Computed values

Within r2SCAN+rVV10, a loss peak (mostly the O-H stretch of OH bonded to Sn; the lower in wavenumber of 2 such) in the infrared difference spectrum (after less before, reacting groups only, field normal to the surface, 20 cm-1 line width) of the step Sn-O-H* + HfCl4 → Sn-O-HfCl3* + HCl (earlier: SnCl4 binds at O-H and loses Cl as HCl, then H2O replaces the grafted group's Cl with OH, releasing HCl (three times)) on (101) surface of α-cristobalite SiO2 with 4.9 Q³ silanols/nm² (simulation cell of 1.6 nm²) (remark: such values missed their lab check in r2SCAN+rVV10; the product may have lower forms) is found to have a harmonic vibrational frequency of 3758 cm-1.